trimolybdenum silicide in #223, bound C–vacancy pair, with the vacancy on the Si site,
functional: r2SCAN+rVV10 on rescaled r2SCAN geometries
remark: not checked against measurements
log10 of the vacancies per host atom needed to trap half of the C (100 °C): -38.8
log10 of the vacancies per host atom needed to trap half of the C (400 °C): -22.1
log10 of the vacancies per host atom needed to trap half of the C (800 °C): -14.4